DFT results

RbF$_2$ (I4/mmm, tetragonal), Cs$_{\mathrm{Rb}}$, 1 out of 8 by DFT-PBEsol -> mean density of states in a window of roughly ±0.4 eV centred on E$_F$ 0.751 states/eV per atom
ZnAg$_5$Mg (P4/mmm, tetragonal), neutral Ag$_{\mathrm{Mg}}$, 28-atom supercell by DFT-HSE06 -> mean density of states in a window of roughly ±0.4 eV centred on E$_F$ 0.265 states/eV per atom
In$_4$AuRh (101) surface (P4/mmm, tetragonal), t$_{film}$ = 7.4 Å by r²SCAN+SOC -> E$_{vac}$ − E$_F$ 4.2 eV
Pd$_6$Ca$_2$As$_3$ (P31m, trigonal), Cd$_{\mathrm{Ca}}$, 1 out of 6 by DFT (LDA) (remark: doubtful: it includes the strain energy of another functional's geometry) -> substitutional energy 2.9 eV
TlPdY (P31m, trigonal), neutral V$_{\mathrm{Pd}}$ (next to 3 Tl and 6 Y), 27-atom supercell by TM -> mean density of states in a window of roughly ±0.4 eV centred on E$_F$ 0.645 states/eV per atom
fluorite-type Sn$_2$Pt, Lu$_{\mathrm{Pt}}$, 1 out of 8 by DFT-HSE06 -> substitutional energy 2.3 eV
Ru$_2$FeSc$_3$Si$_3$ (Amm2, orthorhombic) by DFT (LDA) -> E$_f$ -0.9 eV/atom
Ga$_2$ZnRuSc$_4$ (10-10) surface (R-3m, rhombohedral), t$_{film}$ = 5.3 Å by DFT-PBEsol -> mean density of states in a window of roughly ±0.2 eV centred on E$_F$ 0.739 states/eV per atom
NiIr$_3$Fe$_4$ (C2/m, monoclinic), Os$_{\mathrm{Fe}}$, 1 out of 16 by DFT-r2SCAN (remark: not the ground state; doubtful: it relaxed to a cell whose proportions differ from the given one's by over 8%) -> mean density of states in a window of roughly ±0.4 eV centred on E$_F$ 0.787 states/eV per atom, electron spin polarization in an energy window around E$_F$ -26.91 %, cell spin magnetic moment 57.83 μB, max. atomic spin moment m$_s$ 3.299 μB
Al$_{12}$Cr (001) surface (Im-3, cubic), t$_{film}$ = 3.7 Å by DFT-PBEsol -> surface formation energy 1.3 J/m^2
Nb4W3Mo2 (P-3m1), (10-10) surface, 7.8 Å film by DFT-HSE06 (remark: doubtful) -> mean density of states in a window of roughly ±0.2 eV centred on E$_F$ 0.700 states/eV per atom
GeSi2 (Amm2), Bi substituting for Ge (next to 1 Ge and 3 Si), 1 in 12 by GFN1-xTB (tight binding) -> computed largest eigenvalue gap in the neighborhood of the Fermi level 0.216 eV, computed energy of the lowest unoccupied state relative to the highest occupied state 0.000 eV
triclinic copper tungstate, Ta$_{\mathrm{W}}$, 1 out of 4 by GAM (remark: not the ground state; doubtful: the moment doesn't fit the electron count, so bands are partly filled on this k-mesh) -> cell spin magnetic moment 1.935 μB, max. atomic spin moment m$_s$ 0.532 μB
Ga2Se2Te (I41md), Pt substituting for Ga, 1 in 16 by SOGGA -> cell spin magnetic moment 0.999 μB, max. atomic spin moment m$_s$ 0.314 μB
Zn$_2$Ag$_2$Ca$_3$P$_4$ (P-3m1, trigonal) by DFT-r2SCAN -> mean density of states in a window of roughly ±0.4 eV centred on E$_F$ 0.073 states/eV per atom
Rb2AgCoCl6 (P-3m1), (10-10) surface, 11.8 Å film by TM -> E$_{vac}$ − E$_{CBM}$ 3.8 eV
ordered ZrS$_{0.5}$Se$_{1.5}$ (Pmn2$_1$, orthorhombic), 2D sheet, 1 monolayer by r²SCAN+D3(BJ) -> E$_f$ -1.6 eV/atom
NdH3O3 (P63/m), neutral Nd vacancy, 28-atom cell by DFT-PBEsol -> average outward breathing displacement of the defect's nearest neighbours 0.158 Å, max. displacement of host atoms 0.697 Å
CrPtPd6 (P4/mmm), neutral Pd vacancy (site 1 of 2), 32-atom cell, from the pure elements by SevenNet-l3i5 (machine-learned potential) -> energy of formation 1.3 eV
2H-molybdenum ditelluride, Ca$_{\mathrm{Mo}}$, 1 out of 8 by rev-vdW-DF2 -> substitutional energy 0.9 eV
rock-salt CaTe (Fm-3m) by GAM -> compression modulus 33 GPa [experiment: bulk modulus 42 GPa (NaCl type, mean cation polyhedral modulus, equals crystal's by symmetry)]
ordered AgSe$_{0.5}$S$_{1.5}$ (Cc, monoclinic) by PET-MAD-S 1.6 (machine-learned potential) -> Debye temperature from elastic wave velocities 183.9 K
Al$_4$CuMo (101) surface (P4/mmm, tetragonal), t$_{film}$ = 10.1 Å by vdW-DF3-opt1 (remark: doubtful: it includes the strain energy of another functional's geometry) -> surface formation energy 1.5 J/m^2
Pt3Al (I4/mcm), Ni substituting for Al, 12.5% Ni by DFT-r2SCAN -> lattice parameter a 5.497 Å, c-axis length 7.761 Å